First-principles data

1. Ba6BiSe4 [Cmcm], (001) surface, top layer BaBi, then Ba and, on the other side, top layer Ba, then Se and Ba: r²SCAN+rVV10 mean surface energy 0.55 J/m², mean tensile surface stress averaged over directions 0.0 N/m
2. Ag3SnSe2S2 [C2], (001) surface, top layer half a plane of Ag, then Se: r²SCAN+rVV10 mean surface energy 0.45 J/m², mean tensile surface stress averaged over directions 0.2 N/m
3. Sc5Ag4Zn [P4/mmm], (001) surface, top layer Ag, then Sc, Ag, Sc, Ag, Sc and Zn and, on the other side, top layer Sc, then Ag, Sc and Zn: r2SCAN mean surface energy 1.46 J/m², mean tensile surface stress averaged over directions 1.3 N/m
4. Ca3Ag2Zn [P4/mmm], (001) surface, top layer Ag, then Ca and Zn and, on the other side, top layer Ca, then Ag, Ca and Zn: r2SCAN mean surface energy 0.84 J/m², mean tensile surface stress averaged over directions 0.0 N/m
5. MnPd7 [Cmmm], (010) surface, top layer 2 Pd, then 2 Pd and 2 Pd and, on the other side, top layer MnPd, then 2 Pd: r2SCAN mean surface energy 1.82 J/m², mean tensile surface stress averaged over directions 1.4 N/m
6. ScMgCo4 [F-43m], (111) surface, top layer half a plane of Co, then Sc and, on the other side, top layer half a plane of Co, then Mg: r2SCAN mean surface energy 1.95 J/m², mean tensile surface stress averaged over directions 2.2 N/m
7. AgAlTeS [Cc], (110) surface, top layer S, then Al and, on the other side, top layer Ag, then Te: r²SCAN+rVV10 mean surface energy 0.52 J/m², filled surface states above valence top 0.14 eV, mean tensile surface stress averaged over directions 0.0 N/m
8. La2Pd4InGa [P-3m1], (0001) surface, ending in Pd over In and, on the other side, ending in La over Pd and Ga: r2SCAN mean surface energy 1.10 J/m², mean tensile surface stress averaged over directions 0.5 N/m